DFT results

| compound | symmetry | case | functional | remark | result |
|---|---|---|---|---|---|
| Ta6NiPt | Pm-3 | - | LDA | - | D(E) averaged from about 0.2 eV below to about 0.2 eV above EF 1.024 states/eV per atom |
| Ga₃As₂Sb | P3m1 | using the In₃As₂Sb cell parameters | r²SCAN | - | D(E) averaged from about 0.2 eV below to about 0.2 eV above EF 0.041 states/eV per atom |
| CoCuAl₂ | P4/mmm | - | LDA | - | D(E) averaged from about 0.2 eV below to about 0.2 eV above EF 0.526 states/eV per atom; ⟨vF⟩ 4.496 10⁵ m/s; maximum atom-resolved spin moment 0.000 μB |
| ordered ZnSe₀.₂₅Te₀.₇₅ | P4/mmm | - | TASK | - | D(E) averaged from about 0.2 eV below to about 0.2 eV above EF 0.276 states/eV per atom |
| CrCu₂Pd | P4/mmm | - | vdW-DF-cx | - | D(E) averaged from about 0.2 eV below to about 0.2 eV above EF 0.627 states/eV per atom; ⟨vF⟩ 3.268 10⁵ m/s; electron spin polarization in an energy window around EF 69.43 %; maximum atom-resolved spin moment 3.324 μB |
| CoNiGeSi | Pmn21 | on the lattice of IrNiGeSi | LDA | doubtful | D(E) averaged from about 0.2 eV below to about 0.2 eV above EF 0.385 states/eV per atom |
| DyCuP2 | I-4m2 | - | PBEsol+SOC | - | D(E) averaged from about 0.2 eV below to about 0.2 eV above EF 1.561 states/eV per atom; maximum atom-resolved spin moment 4.503 μB; largest absolute orbital contribution to an atom's magnetic moment 2.901 μB |
| Ca₂PdAu | Amm2 | - | LDA | - | D(E) averaged from about 0.2 eV below to about 0.2 eV above EF 0.415 states/eV per atom; ⟨vF⟩ 5.560 10⁵ m/s |
| V₅RhGa₂ | P4̄m2 | - | SOGGA | - | D(E) averaged from about 0.2 eV below to about 0.2 eV above EF 0.663 states/eV per atom |
| Mg₂Zn₃Al | R3̄m | under biaxial strain of -1.6% in the (0001) plane | AM05 | - | D(E) averaged from about 0.2 eV below to about 0.2 eV above EF 0.329 states/eV per atom |
| Cu₂AlBiO₆ | R3 | - | GGA-PBEsol | - | D(E) averaged from about 0.2 eV below to about 0.2 eV above EF 0.510 states/eV per atom; electron spin polarization in an energy window around EF -94.65 %; maximum atom-resolved spin moment 0.632 μB |
| TaVWRu | P4mm | [110] axis strained by -4.5%, remaining dimensions unchanged | WC | - | D(E) averaged from about 0.2 eV below to about 0.2 eV above EF 0.505 states/eV per atom; ⟨vF⟩ 3.580 10⁵ m/s |
| Si₇C | Amm2 | +2.25% shear deformation between [100] and [001] | SCAN+rVV10 | - | D(E) averaged from about 0.2 eV below to about 0.2 eV above EF 0.061 states/eV per atom; strain energy per atom 2.412 meV per atom; shear stress component 1.976 GPa |
| YZn₂Si₂ | C2/m | using the YAl₂Si₂ cell parameters | LDA (VWN) | - | D(E) averaged from about 0.2 eV below to about 0.2 eV above EF 0.310 states/eV per atom |
| LaAuAl3 | I4mm | - | BLYP | - | D(E) averaged from about 0.2 eV below to about 0.2 eV above EF 0.295 states/eV per atom |
| Zr₂AgIn | Cmmm | - | HSE | - | D(E) averaged from about 0.2 eV below to about 0.2 eV above EF 0.691 states/eV per atom; ⟨vF⟩ 4.883 10⁵ m/s |
| Sc₂TiN₃ | Immm | using the Sc₂ZrN₃ cell parameters | rMS-RPBEl | - | D(E) averaged from about 0.2 eV below to about 0.2 eV above EF 0.272 states/eV per atom |
| La₂Al₂Se | R3̄m | - | LDA | - | D(E) averaged from about 0.2 eV below to about 0.2 eV above EF 0.390 states/eV per atom |
| MnNi₂Al₃ | P4/mmm | - | HSE | - | D(E) averaged from about 0.2 eV below to about 0.2 eV above EF 0.302 states/eV per atom; electron spin polarization in an energy window around EF -10.90 %; maximum atom-resolved spin moment 3.796 μB |
| ErTeF | P4/nmm | - | HSE | - | D(E) averaged from about 0.2 eV below to about 0.2 eV above EF 1.417 states/eV per atom; electron spin polarization in an energy window around EF -69.92 %; maximum atom-resolved spin moment 2.535 μB |
| Mo2SnC | P-6m2 | on the lattice of Mo2GaC | HSE | - | D(E) averaged from about 0.2 eV below to about 0.2 eV above EF 0.577 states/eV per atom; ⟨vF⟩ 5.515 10⁵ m/s |
| In₂Te | R3̄m | under 4 GPa pressure | HSE | - | D(E) averaged from about 0.2 eV below to about 0.2 eV above EF 0.337 states/eV per atom |
| RuPt₃Ni₂ | P3m1 | - | LAK | - | D(E) averaged from about 0.2 eV below to about 0.2 eV above EF 0.948 states/eV per atom; electron spin polarization in an energy window around EF -30.26 %; maximum atom-resolved spin moment 1.390 μB |
| Mg₂Sc₂Au₄B | I4/mmm | using the Mg₂Sc₂Ir₄B cell parameters | GGA-PBEsol | - | D(E) averaged from about 0.2 eV below to about 0.2 eV above EF 0.538 states/eV per atom |